{"formula": "GaN (P63mc) with Si on 2.08% of the Ga sites (9.2×10²⁰ cm⁻³)", "case": "periodic array of neutral dopants, at the undoped r2SCAN lattice, no spin-orbit coupling", "xc": "r²SCAN", "remark": "not checked against measurements", "number of free electrons per dopant": 1}
{"formula": "H-doped β-Ga2O3 (C2/m, 1.11% of O sites substituted, 6.3×10²⁰ cm⁻³)", "case": "neutral impurity under periodic boundary conditions, site surrounded by 3 Ga (1 being tetrahedral), site-symmetry group m (C_s), cell held at the undoped r2SCAN lattice, without spin-orbit coupling", "xc": "r²SCAN", "remark": "not checked against measurements; another form is close in energy, and other methods may prefer it", "number of free electrons per dopant": 1}